DFT results

formula & system & theory & remark & IR intensity per cell from the dynamic dipole normal to the surface [km/mol] \\
\hline
α-cristobalite SiO2(101) with 4.9 single silanols per nm² & band of the antisymmetric Ru-C stretch of CH bonded to two C and Ru (one mode per cell) at the reacting site before the step O-Ru(EtCp)* + N2H4 → O-Ru(NHNH2)* + EtCpH (earlier: Ru(EtCp)(dmpd) binds at O-H and loses dmpd as Hdmpd; dmpd = 2,4-dimethylpentadienyl), 1.6 nm² cell & rev-vdW-DF2 & not checked against measurements; less sure, as it couples to atoms that were held & 5.1 \\